DFT results

r2SCAN+rVV10 predicts that a Cl atom (bonded to Si; 3.8 Å above the adsorbate-free surface's top heavy atom) of intact adsorbed SiCl4 on clean m-ZrO2(-111) (coverage = 0.75/nm2) (remark: at best metastable, as a reacted form is lower) has a bond distance R(Cl–Si) of 2.12 angstrom.

HSE06 at r2SCAN's lattice predicts that a pair made of Cl substituting for C and Sc substituting for Si in 4H-silicon carbide (P63mc) (4H structure, charge state -2, defect point group C1) has a shortest Cl–Si bond length at the defect of 2.134 angstrom.